{"formula": "MgZnSiO4", "sg": "Imma, No. 74", "xc": "PBE+D3", "direction-averaged hole mass mh (harmonic mean) [m₀]": 1.140}
{"formula": "GaB2Al3N6", "sg": "P31m, No. 157", "xc": "PBEsol", "direction-averaged hole mass mh (harmonic mean) [m₀]": 0.704, "highest Γ-point phonon frequency of the simulation cell [cm⁻¹]": 935.6, "ΔH_mix relative to GaAlN2 (P3m1) and BAlN2 (P3m1) [meV atom⁻¹]": -46.34}
{"formula": "boron nitride (BN)", "sg": "P-6m2, No. 187", "case": "2D slab, 4-layer", "xc": "vdW-DF-cx", "direction-averaged hole mass mh (harmonic mean) [m₀]": 0.936}
{"formula": "In3Ga2P5", "sg": "Imm2, No. 44", "xc": "PBE", "direction-averaged hole mass mh (harmonic mean) [m₀]": 0.145}